First-principles data

We ran LDA on tetragonal (P42/nmc) ZrO2 with Gd on 12.5% of the cation sites and compensating vacancies on 3.12% of the O sites (clamped to the polar phase's (111) plane at 0% biaxial strain, in its own lowest orientation, one quasi-random Zr28Gd4O62 cell) (remark: the same calculation in r2SCAN+rVV10 missed its lab check; the tetragonal cell is distorted, and is tetragonal only on average) and found that its mean static permittivity (at fixed strain) is 33.0, its static permittivity normal to the film (at fixed strain, with its fourfold axis at about 55° to the film's normal) is 29.9, its lowest principal static permittivity (at fixed strain) is 28.5, its middle principal static permittivity (at fixed strain) is 31.8 and its highest principal static permittivity (at fixed strain) is 38.6.

When a surface Zn atom (bonded to 4 O; 1.2 Å below the adsorbate-free surface's top heavy atom; one of 2 alike) beside the adsorbed product of the step OH* + aniline → NHPh* + H2O on hydroxyl-covered wurtzite-type ZnO(0001) bearing 5.6 bridge-bonded OH groups per square nanometer (coverage 0.92 per nm²) is calculated with HSE06 ΔSCF on r2SCAN+rVV10 geometries (remark: the slab has an unscreened polarization field; the slab's own field lowers the top's lines by roughly 0.2 eV against the substrate's; its calibration, in a metal, may not carry over; the product may have lower forms), the core-level Zn 2p3/2 binding energy (from the vacuum level of the adsorbate-free surface, calibrated to one measured line) is 1024.41 eV.

When WO2Cl2 + SiH2Cl2 → WO(SiH2ClO)Cl3 (addition, gas phase) is calculated with ωB97X-D3(BJ), the reaction entropy at 298 K and 1 bar is -168.9 J/(mol K) and the zero-point contribution to the reaction enthalpy is 4.8 kJ/mol.

When gaseous TiMe (name: methyltitanium) is calculated with ωB97M-V//ωB97X-D3(BJ), the change in the cation's energy on relaxing from the neutral's geometry is -0.03 eV and the change in the anion's energy on relaxing from the neutral's geometry is -0.01 eV.